First-principles data

Q: What does r²SCAN+U give for the lithium tungsten oxide Li$_7$W$_5$O$_{16}$ (space group #2)?
A: The max. atomic moment is 0.90 Bohr magnetons and the net magnetization is 0.11 T.

Task: estimate the r²SCAN result for the Ni-Pt compound Ni$_5$Pt$_2$ (space group #12).
Answer: max. atomic moment 0.89 Bohr magnetons, net magnetization 0.65 T, magnitude of the spin polarization at the Fermi level 75 % and ferromagnetic stabilization energy relative to the lowest competing magnetic order 60 meV per magnetic atom

Q: What does HSE06 give for the titanium vanadium oxide Ti$_2$VO$_5$ (space group #63)?
A: The max. atomic moment is 1.50 Bohr magnetons and the net magnetization is 0.38 T.

Q: What does r²SCAN give for YHfSn (space group P4/nmm) (remark: the magnetic order is undecided)?
A: The max. atomic moment is 0.07 Bohr magnetons, the net magnetization is 0.01 T, the magnitude of the spin polarization at the Fermi level is 14 % and the ferromagnetic stabilization energy relative to the lowest competing magnetic order is 0.0 meV per magnetic atom.

Q: What does r²SCAN give for the copper manganese oxide CuMnO$_3$ (space group #2)?
A: The max. atomic moment is 2.43 Bohr magnetons, the net magnetization is 0.48 T and the ferromagnetic stabilization energy relative to the lowest competing magnetic order is 15 meV per magnetic atom.

Q: What does r²SCAN give for Cd2Ru3O8 (space group C2/m)?
A: The max. atomic moment is 1.20 Bohr magnetons and the net magnetization is 0.00 T.

Task: estimate the r²SCAN result for the W-Cr compound W$_3$Cr$_5$ (space group #38).
Answer: max. atomic moment 2.35 Bohr magnetons, net magnetization 0.01 T, magnitude of the spin polarization at the Fermi level 1 % and ferromagnetic stabilization energy relative to the lowest competing magnetic order -161 meV per magnetic atom

Q: What does r²SCAN give for the manganese osmium germanide Mn$_2$OsGe$_5$ (space group #118)?
A: The max. atomic moment is 3.17 Bohr magnetons, the net magnetization is 0.06 T, the magnitude of the spin polarization at the Fermi level is 3 % and the ferromagnetic stabilization energy relative to the lowest competing magnetic order is -167 meV per magnetic atom.